At the vdW-DF-C09 level, MnNi2Cu2 (#139) shows a magnetic moment of 0.7 μB per atom.